Simulation summary

Task: estimate the r²SCAN result for NaMnC₃N₃ [R3̄, No. 148].
Answer: formation energy from the elements -0.12 eV atom⁻¹

Task: estimate the r²SCAN result for Pd₄B [C222, No. 21] (spin-paired calculation).
Answer: crystal density 10.56 g cm⁻³, atomisation energy per atom 4.69 eV atom⁻¹ and density of states at the Fermi level 0.382 per eV per atom